DFT results

crystal & space group & system & theory & remark & lattice constant a [Å] & lattice constant c [Å] & shortest distance from P to its first shell of neighbours [Å] & longest distance from P to its first shell of neighbours [Å] \\
\hline
B$_4$NPAs$_2$ & Pmm2 & at 6 GPa & PBE+D3(BJ) & doubtful: the k-mesh, or the interpolation on it, may be too coarse & 3.094 & 5.428 & 1.751 & 1.765 \\